Calculations on the neutral In self-interstitial (In_i) in hexagonal Zr4InN3 (P63/mmc, hexagonal) (48-atom simulation cell, with respect to the elemental phases) with BEEF-vdW (remark: doubtful: it includes the strain energy of another functional's geometry) yield a ΔE_f of 4.79 eV.